Computed values

| Crystal | Symmetry | Case | Theory | Remark | Result |
|---|---|---|---|---|---|
| ordered Sn0.25Ge0.75O2 | Immm | uniaxial strain ∥ [010]: -0.8% | PET-OMat-S+D3(BJ) (machine-learned potential) | - | strain-induced change in total energy 0.733 meV/atom; uniaxial normal stress (compression negative) -2.889 GPa |
| ordered W0.25Mo0.75N | Fmm2 | uniaxial strain ∥ [010]: -1.6% | DFT (PBEsol) | - | V/N 9.9 Å^3/atom |
| As3Ga5InP3 | P3m1 | at 1.5 GPa | DFT (r2SCAN) | - | conduction-band effective mass 0.12 mₑ |
| ordered Mg0.125Zn0.875O | Pm | +1.6% [010] uniaxial strain, lateral dimensions fixed | DFT (PBE) | - | conduction-band effective mass 0.17 mₑ |
| GeN2OSi | Cm | +3% [010] uniaxial strain, lateral dimensions fixed | DFT (PBE) | - | mean nearest-neighbor separation 1.734 Å; minimum first-shell distance around Si 1.666 Å; largest Si–ligand distance in the first coordination shell 1.766 Å |
| perovskite CdCsF3 | - | (111) biaxial strain, ε∥ = +3%, ε⊥ = 0 | DFT (PBEsol) | - | conduction-band effective mass 0.40 mₑ |
| ordered Sc0.5Ga0.5N | C2/m | - | DFT (PBE) | - | V/N 10.8 Å^3/atom |
| BaSrFeBiO6 | F-43m | at 6 GPa | DFT (PBEsol) | not the ground state | a-axis length 8.067 Å; mass density 7.410 g/cm3; mean nearest-neighbor separation 2.084 Å; minimum first-shell distance around Sr 2.857 Å; largest Sr–ligand distance in the first coordination shell 2.857 Å; volume change -4.042 % |